{"compound": "CaPt3B", "space_group": "P4mm, No. 99", "method": "PBE", "shear modulus [GPa]": 34, "Young's modulus [GPa]": 94}